F-covered amorphous Al2O3 (7.2 F atoms/nm²), ligand transfer F* + SiBr4 → Br* + SiFBr3, which hands Br to a top Al atom (originally bonded to 2 O and 2 F), surface area of 1.11 nm² per cell by r²SCAN+rVV10 (remark: one patch of a glass that a learned potential made; the surface is metastable, as it has a lower form) → bond length of the newly formed Br–Al bond in the product state 2.24 angstrom